Calculated properties

cubic FeIr3 (Pm-3m, cubic) was studied in DFT-PBEsol (remark: not the ground state; doubtful), where its crystal density equals 19.98 g cm⁻³, its average nearest-neighbour interatomic distance equals 2.649 Å, its lattice parameter along the a axis equals 3.746 Å and its avg. distance from Fe to its 12 NNs equals 2.649 Å. As measured, FeIr3 (Pm-3m) has a density of 19.3 g/cm³ (chengdeite, X-ray density) and a = 3.792 Å (chengdeite).